DFT results

crystal & symmetry & system & functional & remark & result \\
\hline
ferroelectric lithium tantalate & - & Cl$_{i}$ & DD-RSH-CAM & a lower state may be missing; an unsure finite-size correction; the guest may have taken a host atom's site; this method missed its lab check & transition level (3+/5+) above E$_v$ 1.79 eV; transition level (3+/5+) below E$_c$ 4.83 eV \\
elementary step CHCHC(O)CHCCHC* + * → CCHC(O)CHCCHC* + H* on Ru(0001) & - & - & rev-vdW-DF2 & - & d(C–H) at the transition state for the bond being cleaved 1.60 Å; modulus of the imaginary harmonic frequency of the transition structure on a rigid slab 801 cm-1; total net Bader charge of the adsorbed species in the TS geometry -1.70 e; E$_{ZPE}$(TS) − E$_{ZPE}$(IS) -0.11 eV \\
low-density amorphous InGaZnO$_4$ (5.24 g/cm³) & - & O atom (bonded to 3 In and 1 Zn; 3.21 Å from the defect) at an O vacancy holding two H (charge +2; as one H on metal and a hydroxyl; the missing O was bonded to 2 In and 1 Ga; nearest metals Ga at 1.8 Å, In at 2.3 Å, In at 2.4 Å, Ga at 3.2 Å and In at 3.4 Å) & LAK on r2SCAN geometries & such values missed their lab check; a learned potential made the glass; the sign means little, as η is near 1 & ¹⁷O quadrupole coupling constant (C_Q) -2.11 MHz \\
Ga$_2$O$_3$ (bulk) & C2/m & etch reaction 1/2 Ga2O3(s) + 3 Htfac(g) → Ga(tfac)3(g) + 1.5 H2O(g) (tfac = trifluoroacetylacetonate) & ωB97M-V//r2SCAN+rVV10 & only r2SCAN+rVV10 has a lab check's verdict & energy change of the overall reaction per etched atom -0.29 eV \\
Ca-substituted perovskite SrTiO$_3$ (4 Ca on Sr sites per 8 formula units) & - & one quasi-random cell, (110) film at +2% biaxial strain, space group P1, pseudocubic axes a ≤ b, single domain at 0 K and fixed strain & GGA-PBEsol & the same calculation in r2SCAN+rVV10 missed its lab check; the perovskite cell's tilts and polarity may come from its cation order; for one orientation of the dopants; the field probably drives it into or near another form; the cell is polar, so this may be a frozen ferroelectric's response; omits the quantum motion that keeps real SrTiO3 non-polar & relative permittivity normal to the film between −1 and +1 MV/cm 112; out-of-plane polarization change ΔP$_⊥$ under a field of 1 MV/cm applied in the stiffer sense 7.00 μC/cm2; dielectric energy storage density under 1 MV/cm perpendicular to the film for the stiffer field sign 3.35 J/cm³ \\
polar orthorhombic (Pca21) Hf$_{0.5}$Zr$_{0.5}$O$_2$ with La on 12.5% of the cation sites and compensating vacancies on 3.12% of the O sites & - & (001) film with ε$_{xx}$ = ε$_{yy}$ = 0% in the film plane, one quasirandom Hf$_{14}$Zr$_{14}$La$_4$O$_{62}$ supercell, monodomain, index 1 for the long axis, index 3 for the polarization direction relative to fluorite & GGA-PBEsol & not checked against measurements & elastic stiffness constant C$_{44}$ 68 GPa; elastic stiffness constant C$_{55}$ 58 GPa; elastic stiffness constant C$_{66}$ 74 GPa \\
gaseous SiCl(OH) & - & name: chloro(hydroxo)silicon & binary-encounter-Bethe (BEB) theory on Hartree-Fock orbitals with an ωB97M-V threshold & not checked against measurements & 12 eV total electron ionisation (EI) cross-section 0.335 Å²; 15 eV total electron ionisation (EI) cross-section 1.18 Å²; 20 eV total electron ionisation (EI) cross-section 2.98 Å²; 30 eV total electron ionisation (EI) cross-section 5.44 Å²; 50 eV total electron ionisation (EI) cross-section 7.38 Å²; 70 eV total electron ionisation (EI) cross-section 7.75 Å² \\
NbN (niobium nitride) & P$\bar{6}$m2 & neutral V$_{Nb}$, Δμ$_i$ ≤ 0 and vacancy E$_f$ ≥ 0 as the only bounds on the rich limits, no limits from other compounds & RPBE on r2SCAN geometries & not checked against measurements & E$_f$ (Nb-rich) 3.07 eV; E$_f$ (N-rich) 1.17 eV \\
isolated F adatom on the clean p(2×2) buckled-dimer Si(100) surface & - & - & HSE06+D3(BJ)//r2SCAN+rVV10 & not checked against measurements; D3's coefficients switch near this geometry & adatom adsorption energy, E$_{ads}$ = E(slab+atom) − E(slab) − E(atom) -5.410 eV \\
amorphous In-Ga-Zn oxide (In:Ga:Zn = 1:1:2) & - & H atom (of a hydroxyl; nearest O at 0.971 and 2.15 Å; its O has Zn at 2.03 Å (which has 4 O), Zn at 2.17 Å (3 O), In at 2.22 Å (6 O)) at interstitial H (charge -1; as a hydroxyl; nearest metals Zn at 2.3 Å, Zn at 2.4 Å, In at 2.5 Å, Zn at 2.8 Å and Zn at 3.1 Å) & HSE06 on r2SCAN geometries & such values missed their lab check, which had only other elements; a learned potential made the glass; metals trap two of the electrons, and in HSE06 such forms are almost never as stable as charge +1 & C_Q (e²qQ/h) of ²H 0.289 MHz; EFG asymmetry parameter η 0.03 \\
Si dangling bond back-bonded to three O atoms near the SiO$_2$/Si(110) interface & - & 4.3 Å into the amorphous SiO2 from interface 2, total charge 0, reaction: Si• + H2 → Si-H + H & HSE06 hybrid DFT & one path at one site in one model; the reactants have a lower arrangement; this method missed its lab check & activation barrier in the forward direction 0.22 eV \\
gaseous GeCl3(NHtBu) & - & name: (tert-butylamino)trichlorogermane & r2SCAN-D4//ωB97X-D3(BJ) & not checked against measurements & vertical ionization energy 9.09 eV; EA_ad 1.52 eV; vertical detachment energy of the anion 3.05 eV \\
wurtzite gallium nitride & - & (H$_{i}$ + N$_{i}$) complex, most stable configuration of each charge state & HSE06 hybrid DFT & not checked against measurements & lowest principal value of the force dipole tensor at defect charge q = +1, Fermi level at the top of the valence band (positive when it dilates the crystal) 13.9 eV; intermediate principal double-force moment of the defect (elastic dipole, positive = expansive), charge +1, Fermi level at the top of the valence band 14.3 eV; maximum eigenvalue of the elastic dipole tensor P$_{ij}$ for q = +1 and E$_F$ = E$_{VBM}$ (positive = expansive) 24.9 eV \\
bare W(110) & - & pyridine adsorbed, 1.13 nm² cell & transition-state theory on r2SCAN+rVV10 & - & activation energy of non-dissociative desorption at 250 °C (Arrhenius) 3.36 eV; log10 of the pre-exponential for desorption of the adsorbed molecule without reaction, in s⁻¹, at 250 °C 18.5; decadic logarithm of the molecular desorption rate constant in s⁻¹ at 150 °C -21.6; decadic logarithm of the molecular desorption rate constant in s⁻¹ at 250 °C -13.9; decadic logarithm of the molecular desorption rate constant in s⁻¹ at 350 °C -8.7; decadic logarithm of the molecular desorption rate constant in s⁻¹ at 450 °C -5.0 \\
first intermediate in the aqueous cleavage of the Si-Si bond of SiH2(OH)-SiH2OH (a cluster model of silicon) by water & - & 3 further explicit waters, in pure water, associative path; at this point: adduct & B3LYP-D4/C-PCM & - & Si–Si distance to the leaving group 2.379 Å \\
α-cristobalite SiO2(101) with 4.9 single silanols per nm² & - & reaction O-Si(nPr)(OMe)2* + H2O → O-Si(OH)(OMe)2* + C3H8 (co-reactant's ligand exchange; following O-H* + Si(nPr)(OMe)3 → O-Si(nPr)(OMe)2* + MeOH; the grafted Si is bonded to one O of the surface), 1.63 nm² cell & transition-state theory on ωB97M-V//r2SCAN+rVV10 & r2SCAN+rVV10 missed its lab check on barriers; a higher saddle may lie on the way & base-10 logarithm of the per-site rate (s⁻¹, per free site) of barrier crossing from the gas at 1 Torr and 100 °C -23.4; base-10 logarithm of the per-site rate (s⁻¹, per free site) of barrier crossing from the gas at 1 Torr and 200 °C -18.1; base-10 logarithm of the per-site rate (s⁻¹, per free site) of barrier crossing from the gas at 1 Torr and 300 °C -14.5; base-10 logarithm of the per-site rate (s⁻¹, per free site) of barrier crossing from the gas at 1 Torr and 400 °C -12.1; log10(k/s⁻¹) from the adsorbed state at 100 °C -19.4; log10(k/s⁻¹) from the adsorbed state at 200 °C -12.7 \\
Mo-site Mn paired with a neighbouring Se vacancy in free-standing ML 2H-MoSe$_2$ & - & - & r2SCAN+rVV10 & not checked against measurements & formation energy when neutral (from α-Mn, bcc Mo and solid Se) 3.55 eV \\
reaction 2 Co(acac)2(g) + 1/2 Si2Cl6(g) + 31/2 H2(g) → Co2Si(s) + 10 C2H4(g) + 3 HCl(g) + 8 H2O(g) & - & acac: acetylacetonate & rev-vdW-DF2 & this method missed its lab check, putting depositions too far uphill & electronic contribution to the reaction energy 1.61 eV; reaction free energy at 200 °C with each gas at 1 bar -0.90 eV; reaction free energy at 300 °C with each gas at 1 bar -1.77 eV; reaction free energy at 400 °C with each gas at 1 bar -2.57 eV \\
gaseous CoF2 & - & name: cobalt difluoride & ωB97M-V//ωB97X-D3(BJ) & - & change in cation energy upon geometry optimization from the neutral structure -0.23 eV; E(anion, optimized) − E(anion, neutral geometry) -0.06 eV \\
otherwise pristine GaAs(001)-(2×4)β2 & - & reaction Cl* + H* → HCl(g) (recombinative desorption) at a threefold atom at the trench's edge and the dimer atom that it bears (Ga-Cl and As-H), surface cell area 2.55 nm² & HSE06-D3(BJ)//r2SCAN+rVV10 & not checked against measurements & ΔE$_{rxn}$ (separated products) 1.49 eV; ΔE$_{rxn}$ (adsorbed products, before desorption) 1.12 eV; desorption energy of the gas-phase product 0.37 eV \\
wurtzite Al$_{0.75}$Sc$_{0.25}$N with oxygen substituted on 12.5% of anion sites and a compensating cation-vacancy concentration of 4.17% of cation sites & - & zero stress, one Al$_{34}$Sc$_{12}$N$_{42}$O$_6$ special quasirandom structure (SQS), single-domain & DFT-LDA & not checked against measurements & elastic stiffness constant C$_{11}$ 300 GPa; elastic stiffness constant C$_{12}$ 146 GPa; elastic stiffness constant C$_{13}$ 122 GPa; elastic stiffness constant C$_{33}$ 220 GPa; elastic stiffness constant C$_{44}$ 96 GPa \\
gas-phase dissociative ionization e⁻ + InMe(OH2) → In(OH2)⁺ + CH3 + 2 e⁻ & - & - & PBE0-D3(BJ)//ωB97X-D3(BJ) & not checked against measurements & reaction threshold energy from thermochemistry at 0 K 7.30 eV \\
Ga-substituted wurtzite Al$_{0.75}$Sc$_{0.25}$N (8.33% cation-site substitution) & - & (0001) thin film, in-plane biaxial strain -2%, one Al$_{32}$Sc$_{12}$Ga$_4$N$_{48}$ quasirandom supercell, homogeneous ferroelectric switching along the path through the planar h-BN-like configuration & r2SCAN meta-GGA & not checked against measurements & ferroelectric switching barrier 468.7 meV per formula unit; end-point energy difference of the switching path (final minus initial) at fixed dopant arrangement 5.5 meV per formula unit \\
AlBr* → Al* + Br* on Al-terminated Al$_3$Ti(110) & - & - & rev-vdW-DF2 & this method missed its lab check & activation barrier relative to the adsorbed reactant 0.61 eV; apparent activation energy relative to the gas-phase reactant -1.50 eV \\
gaseous SnO⁺ & - & doublet, cation of: tin monoxide & ωB97X-D3(BJ) & - & zero-point vibrational energy 0.041 eV; vibrational frequency (harmonic) 664 cm-1 \\
4H-silicon carbide & - & Fe$_{i}$, total spin moment of 3 μB in the +1 charge state and 2 μB in the 0 charge state, with a metastable structure in the +1 charge state & HSE06 hybrid DFT & - & mass-weighted lattice relaxation ΔQ between the +1 and 0 charge states 0.89 amu^½ Å; maximum ionic displacement between the +1 and 0 charge states 0.07 Å \\
Si$_2$N$_2$O (disilicon dinitride oxide) & Cmc2$_1$ & Cu$_{Si}$, charge -1, spin 1, about C1 symmetry, nucleus: Si with 1 O at 1.63 Å and 3 N at 1.69 to 1.74 Å, 3.14 Å from the atom with the most spin & r2SCAN on HSE06 geometries & the isotropic part lacks core polarization & ²⁹Si isotropic hf coupling (A$_{xx}$ + A$_{yy}$ + A$_{zz}$)/3 7.19 MHz; axial spin-dipolar term b of the ²⁹Si A-tensor (A∥ = a$_{iso}$ + 2b) -0.61 MHz \\
periclase (magnesium oxide) & - & (V$_{O}$ + V$_{O}$) complex, most stable configuration of each charge state & HSE06 hybrid DFT & the pair may not be bound; a doubtful electronic state; not checked against measurements & ΔE$_f$ (q = +2, E$_F$ = E$_{VBM}$) at a hydrostatic volume change ΔV/V$_0$ = -1.5% 100 meV; ΔE$_f$ (q = +2, E$_F$ = E$_{VBM}$) at a hydrostatic volume change ΔV/V$_0$ = +1.5% -107 meV; formation energy relative to the unstrained crystal at -2% biaxial strain in the (001) plane, most stable orientation, defect charge +2, Fermi energy at the valence band edge 258 meV; formation energy relative to the unstrained crystal at +2% biaxial strain in the (001) plane, most stable orientation, defect charge +2, Fermi energy at the valence band edge -156 meV; change in defect formation energy at -1% strain under uniaxial stress along [110] for charge state +2, most favorable orientation, Fermi level at the VBM 100 meV; change in defect formation energy at +1% strain under uniaxial stress along [110] for charge state +2, most favorable orientation, Fermi level at the VBM 37 meV \\
gaseous AuI2 & - & name: gold diiodide & r2SCAN-D4//ωB97X-D3(BJ) & not checked against measurements; a ground state's spin is unsure & ionization energy (adiabatic) 8.75 eV \\
amorphous In-Ga-Zn oxide (In:Ga:Zn = 1:3:2) & - & Ga atom (bonded to 4 O; 3.89 Å from the defect) at an O vacancy (charge +2; the missing O was bonded to 2 Ga and 1 Zn; nearest metals Ga at 2.3 Å, Zn at 2.7 Å, Ga at 3.2 Å, Ga at 3.4 Å and Zn at 3.5 Å) & r2SCAN meta-GGA & not checked against measurements; a learned potential made the glass; without the cell's charged background, about 0.2 eV higher per unit of positive charge; with the core hole its sign may differ & initial-state ΔBE(Ga 1s) vs. the Ga mean in the defect-free film 0.14 eV; initial-state chemical shift of the Ga 1s XPS binding energy from the same atom's defect-free value 0.13 eV \\
V_O in a-In$_2$O$_3$ & - & 180-atom model no. 3 & r2SCAN meta-GGA & a learned potential made the glass; not checked against measurements & ⟨E⟩ over all locally relaxed O sites minus E of the most stable configuration found, charge state +2 1.27 eV; energy standard deviation over every O site, q = +2, local relaxation only 0.53 eV \\
surface-bound SiHBr$_2$ on (210)-oriented TiSi (silicon termination, axial lengths b < c < a) & - & - & rev-vdW-DF2 & - & closest Br(ads)–Ti(surf) contact 2.64 Å; closest Si(ads)–Ti(surf) contact 2.48 Å; r$_{max}$(Br–Si), adsorbate-internal bonds 2.47 Å; Si–H bond length in the adsorbate 1.51 Å \\